DFT results

At the r2SCAN level, wurtzite-type GaN with yttrium substituted on 16.7% of the cation sites (zero stress, single Ga40Y8N48 SQS, homogeneous polarization switching via the nonpolar h-BN-like phase) (remark: the same calculation in r2SCAN+rVV10 missed its lab check; real films switch at far lower fields) shows an intrinsic coercive field from the path's steepest slope (forward) of 30.3 MV/cm and an intrinsic coercive field from the path's steepest slope (backward) of 30.2 MV/cm. According to HISS, a Si dangling bond (backed by three Si, a model of the Pb1 centre) near the interface of Si(001)/Si4O5N2 system (located in Si, interface 2 at a distance of 1.1 Å) (remark: one site in one model; the same calculation in HSE06 failed its lab check) has a transition level above valence band of Si (+1/0) of 0.22 eV. At the LAK on r²SCAN geometries level, an O atom (bonded to 1 In and 2 Ga at 1.91 to 2.28 Å) in InGaZnO4 in the amorphous phase (sample 8, generated by quenching, no defect introduced) (remark: such values missed their lab check; a learned potential made the glass) shows a quadrupole coupling C_Q of ¹⁷O of -4.03 MHz. According to transition-state theory on rev-vdW-DF2//r²SCAN+rVV10, MoOF4 adsorbed on a full inhibitor layer of (dimethylamino)trimethylsilane (bound by SiMe3(NMe2) → SiC5H14N* + ½ H2; 2.0 per nm²) on clean molybdenum (110) surface (surface cell area 1.54 nm², p = 10 Pa) (remark: not checked against measurements; the inhibitors move aside, over an unknown barrier; with estimated vibrations) has a log10 of the equilibrium fractional coverage by the intact molecule, ignoring reactions (400 °C) of 0.0. According to DLPNO-CCSD(T)/CBS//B3LYP-D4 plus ωB97M-V/SMD solvation with no outer waters and a literature proton hydration energy, the dissociation of C7H5O3⁻ into H⁺ and C7H4O3²⁻ in water (ligand, in any protonation state: salicylate) (remark: the same calculation in ωB97M-V/SMD missed its lab check; the method's mean absolute error on like measurements is 3.2 log units) has a pKa at 25 °C of 21.9. According to r²SCAN with HSE06 band edges, H on N's site in alpha-Si3N4 [P31c] (on the 2a site with 3 Si neighbours at a mean 1.73 Å, in the growth that favours it most, with chemical potentials relative to the elements of -0.71 eV for H and -2.23 eV for N) (remark: not checked against measurements) has a formation energy with Fermi level at valence band top (charge +2) of 0.34 eV, a formation energy with Fermi level at valence band top (charge +1) of 2.07 eV, a formation energy with Fermi level at valence band top (charge 0) of 3.79 eV, a formation energy with Fermi level at valence band top (charge -1) of 8.05 eV, a formation energy with Fermi level at valence band top (charge -2) of 12.38 eV and a formation energy with Fermi level in mid gap of 3.79 eV. At the LAK on r²SCAN geometries level, an O atom (neighbours Ga at 1.85 Å (which has 3 O), Ga at 1.86 Å (4 O), Zn at 2.01 Å (4 O); 3.22 Å from the defect) at an O vacancy holding one H (charge 0; as H on metal; the missing O was bonded to 1 Ga and 2 Zn; nearest metals Ga at 1.8 Å, Zn at 1.9 Å, Zn at 2.1 Å, Zn at 3.2 Å and Zn at 3.2 Å) in a-InGaZnO (In:Ga:Zn = 1:1:4) (remark: not checked against measurements; a learned potential made the glass; this form is never the stable one in HSE06) shows an isotropic ¹⁷O hyperfine coupling of -48.1 MHz, a principal ¹⁷O hyperfine value (smallest in size) of -33.9 MHz, a principal ¹⁷O hyperfine value (middle in size) of -34.4 MHz and a principal ¹⁷O hyperfine value (largest in size) of -76.2 MHz. According to B3LYP-D4/C-PCM, the fourth transition state in the aqueous cleavage of the Si-O bond of SiF3-OSi(OH)3 (a cluster model of SiO2) by F⁻ (3 further explicit waters, etchant at 1 mol/L, associative path; at this point: Si-O breaks) has a Si-O distance (bond to the leaving group) of 2.555 Å and a magnitude of the imaginary frequency of 32 cm-1. According to r²SCAN+rVV10, the band of the bend of OH bonded to Si (mixed with the Si-O stretch of OH bonded to Si; the lower in wavenumber of 2 such; one mode per cell) at the reacting site after the step Hf-O-H* + SiCl4 → Hf-O-SiCl3* + HCl (earlier: HfCl4 binds at O-H and loses Cl as HCl, then H2O replaces the grafted group's Cl with OH, releasing HCl (three times)) on α-cristobalite SiO2(101) with 4.9 single silanols per nm² (1.6 nm² cell) (remark: such values missed their lab check in r2SCAN+rVV10; the product may have lower forms) has a harmonic wavenumber of 888 cm-1. According to rev-vdW-DF2 on r²SCAN+rVV10 geometries, individual Bi atom on a free-standing 1H-MoS2 membrane with a hole of one Mo atom and the six S atoms bonded to it (remark: the same calculation in r2SCAN+rVV10 missed its lab check; the empty opening is metastable) has a binding energy (at its deepest site, against the free atom, positive if bound) of 6.70 eV and an energy relative to an adatom on the pristine sheet (at its deepest site) of -6.30 eV. According to HSE06, C-for-S substitution in suspended single-layer GeS with puckered (phosphorene-like) structure (remark: such sites, shapes and spins missed their lab check) has a net spin moment (charge +2) of 0.0 μB, a distance from the C atom to its nearest neighbour, S (charge +2) of 1.82 Å, a Bader charge of the C atom (charge +2) of -1.14 e, a net spin moment (charge +1) of 1 μB, a distance from the C atom to its nearest neighbour, Ge (charge +1) of 1.79 Å and a Bader charge of the C atom (charge +1) of -1.36 e. At the r²SCAN+rVV10 level, the reaction Mo(cht)(CO)3 → Mo(cht)(CO)2* + CO (Mo(cht)(CO)3 = tricarbonyl(cycloheptatriene)molybdenum) on AlN(0001) with three NH2 and one NH3 per four surface Al atoms (1.00 nm² periodic slab model) (remark: this method missed its lab check on barriers; the polar slab has an unscreened field) shows an activation barrier (from the adsorbed state) of 1.76 eV and a transition-state energy (relative to the separated reactants) of 1.03 eV. At the PBEsol on r²SCAN+rVV10 geometries level, an isolated slab with 6 metal-atom layers built from bulk ferroelectric Pca21 Hf0.5Zr0.5O2 in the (010) orientation (polar axis along c, alternating Hf and Zr planes, 1 HF adsorbed per 27 Å² surface cell on each side) (remark: not checked against measurements) shows a surface energy (mean of both faces, relative to the crystal and free HF at 0 K) of 0.46 J/m2, an energy relative to the bulk monoclinic (P21/c) phase and free HF at 0 K of 182.4 meV per cation, an energy of the crystal that it was cut from relative to the bulk monoclinic (P21/c) phase of 55.2 meV per cation and an energy change from the bare film (per HF taken up, negative if favorable) of -2.229 eV. According to r²SCAN ΔSCF on r²SCAN+rVV10 geometries, a surface Zn atom (bonded to 3 O, and to S of the adsorbate; 1.1 Å below the adsorbate-free surface's top heavy atom) beside reacted H2S (split into SH (on Zn) and H (on O)) on ZnO(0001) (wurtzite, hydroxylated, 5.6 bridging OH/nm²) (adsorbate coverage of 0.92 per nm²) (remark: its lab check passed, but had no case like this; the slab has an unscreened polarization field; other products may be lower) has a final-state (screening) part of the Zn 2p3/2 shift (relative to the substrate's own line) of -0.05 eV. According to r²SCAN+rVV10, polar orthorhombic (Pca21) Hf0.5Zr0.5O2 with Ge on 6.25% of the cation sites (coherently strained (001) film, -1% biaxial, disorder represented by one Hf15Zr15Ge2O64 quasirandom cell, single ferroelectric domain, 1-axis long, 3-axis parallel to the fluorite-referenced polarization) (remark: not checked against measurements) has a piezoelectric constant d33,f of a clamped film (along its normal) of -3.62 pm/V. According to r2SCAN, W diffusion via vacancies in Ti2AlN [P63/mmc] (Al-site substitutional–vacancy pair, vacancy also on the Al site) (remark: this method missed its lab check; diffusion in real samples may be far faster) has an activation energy of diffusion with equilibrium vacancies (against bulk Al) of 4.46 eV.